Calculations on an unsupported (100) nanosheet comprising 6 cationic layers of orthorhombic Pbcn-Hf0.5Zr0.5O2 (indexed on a 4.9 × 5.7 × 5.2 Å cell, Hf and Zr in alternate planes, with 2 H2O taken up on each face per 30 Å² cell) with r2SCAN+rVV10 (remark: not checked against measurements) yield an interlayer spacing between cation layers 1 and 2 (numbered from the surface, averaged over both faces) of 2.481 Å, an interlayer spacing between cation layers 2 and 3 (numbered from the surface, averaged over both faces) of 2.472 Å and an interlayer spacing between cation layers 3 and 4 (numbered from the surface, averaged over both faces) of 2.475 Å.

With rev-vdW-DF2, we obtain for paired tungsten and selenium vacancies on adjacent sites in freestanding monolayer 2H-WSe2 (remark: such values missed their lab check) a (2-/-) double acceptor level above the valence band of 1.71 eV, a (2-/-) double acceptor level below the conduction band of -0.11 eV and a defect level ε(-1/-2) with respect to the vacuum level of -3.60 eV.

With r²SCAN, we obtain for the Frank partial of vacancy type in GaP (F-43m) (Burgers vector 1/3⟨111⟩, line along ⟨110⟩, fault plane (111), core structure: 5/7 ring, with every atom fourfold, dipole array with cores 16 Å apart) (remark: not checked against measurements) a coefficient of ln(R/rc) in the elastic energy per unit length of 0.384 eV/Å and an excess volume per unit length, mean of the Ga and P cores of 1.5 Å³/Å.

With r2SCAN-D4//PBE0-D3(BJ), we obtain for the gas-phase reaction TiBr3 → TiBr2 + Br a bond dissociation enthalpy (BDE) at 298 K of 386.3 kJ/mol.